DFT results

When Y6AsO12 [R-3] is calculated with r2SCAN meta-GGA, the E_form is -3.31 eV per atom.
When CaYIn₄O₈ [#160] is calculated with r2SCAN meta-GGA, the E_form is -2.28 eV per atom.